First-principles data

1. monoclinic ZrO2 [P21/c, monoclinic], O vacancy complexed with substitutional Sr on the Zr site, charge -2, on the O site with 3 Zr at 2.05 to 2.16 Å: r2SCAN meta-GGA (remark: such values missed their lab check) initial-state ΔE_B(O 1s), defective minus perfect crystal, for a single atom 3.3 Å from the defect centre (lower signed value of 2 site types there) -0.77 eV, initial-state chemical shift of the oxygen 1s binding energy, referenced to the perfect lattice, for the atom with the higher value of 2 distinct kinds lying 3.3 Å from the centre of the defect -0.30 eV, O 1s binding energy shift relative to defect-free bulk in the initial-state approximation (single atom 3.4 Å from the defect centre) -0.73 eV, O 1s binding energy shift relative to defect-free bulk in the initial-state approximation (single atom 3.5 Å from the defect centre) -0.21 eV, O 1s binding energy shift relative to defect-free bulk in the initial-state approximation (single atom 3.9 Å from the defect centre) -0.22 eV
2. m-HfO2, substitutional S on the O site complexed with substitutional Ca on the Hf site, charge +2, on the O site with 3 Hf at 2.04 to 2.14 Å: r2SCAN meta-GGA (remark: such values missed their lab check) O 1s binding energy shift relative to defect-free bulk in the initial-state approximation (single atom 1.4 Å from the defect centre) 2.51 eV, O 1s binding energy shift relative to defect-free bulk in the initial-state approximation (single atom 1.6 Å from the defect centre) 2.37 eV, O 1s binding energy shift relative to defect-free bulk in the initial-state approximation (single atom 2.8 Å from the defect centre) 0.05 eV, O 1s binding energy shift relative to defect-free bulk in the initial-state approximation (single atom 3.0 Å from the defect centre) 0.01 eV, O 1s binding energy shift relative to defect-free bulk in the initial-state approximation (single atom 3.1 Å from the defect centre) -0.01 eV, initial-state ΔE_B(O 1s), defective minus perfect crystal, for a single atom 3.2 Å from the defect centre (lower signed value of 2 site types there) -0.06 eV